DFT results

- BaPd2Sb2, slab model of the (100) surface, ~7 Å thick, outermost Pd replaced by Ni: vdW-DF3-opt1 density of states within about 0.2 eV of the Fermi energy 0.855 states/eV per atom
- Sr2CdTeO6(010) [C2/m, no. 12], t_film = 5.7 Å: DFT (PBEsol) surface formation energy 1.00 J m⁻²
- V3Cr4W [Im-3m, no. 229]: PBEsol+DMFT long-time d-shell moment in the paramagnet (maximum over sites) 0.161 μB, maximum instantaneous local moment of a d shell 1.935 μB, QP mass enhancement 1.225
- ZrTeSe4 [C2/m], sheet, 1 layer: rev-vdW-DF2 E_vac − E_CBM 4.78 eV
- BaPt2GeBi(100) [P2_1/m, no. 11], t_film = 4.8 Å: r2SCAN meta-GGA (remark: doubtful) density of states within about 0.2 eV of the Fermi energy 0.803 states/eV per atom
- Au3InAl(100) [P2_1/m, no. 11], t_film = 10.8 Å: DFT-LDA (remark: doubtful: it includes the strain energy of another functional's geometry) surface formation energy 0.97 J m⁻²
- Sc4ZnN3 [P6_3/mmc, no. 194]: rVV10 density of states within about 0.4 eV of the Fermi energy 0.409 states/eV per atom
- MgCd5S2Te4 [P3m1], Sb substituting for Te (site 3 of 4), 1 in 12: HSE06 hybrid DFT calculated electronic gap between occupied and empty levels 0.000 eV
- AuAlSeS [Cm, no. 8]: DFT-LDA mean atomic volume 20.3 Å3/atom
- Cs3IrH6 [Fm-3m, no. 225]: HSE06 hybrid DFT calculated bandgap 4.16 eV
- NiPS(100) [Pca2_1, no. 29], t_film = 10.9 Å: HSE12s calculated bandgap 0.00 eV
- GdTl9Te6 [I4/m], Hg substituting for Tl (9-fold site), 1 in 18: HSE06 hybrid DFT (remark: doubtful: it includes the strain energy of another functional's geometry) substitution energy 0.96 eV
- MgSc3Pd2, slab model of the (110) surface, ~12 Å thick, outermost Mg replaced by Li: GAM calculated bandgap 0.00 eV
- Hf2AsP(11-20) [P6_3/mmc, no. 194], t_film = 5.5 Å: HSE06 hybrid DFT calculated bandgap 0.00 eV
- Ag2Zn4AlGaO8 [Amm2, no. 38]: r2SCAN meta-GGA harmonic average of the effective mass of holes over crystal directions 2.728 m_e, alloy formation enthalpy from the I-42m parent compounds AgZn2AlO4 and AgZn2GaO4 0.966 meV per atom
- WMo2Ge6 [Immm], (010) surface, 4.1 Å film: r2SCAN+SOC density of states within about 0.2 eV of the Fermi energy 1.068 states/eV per atom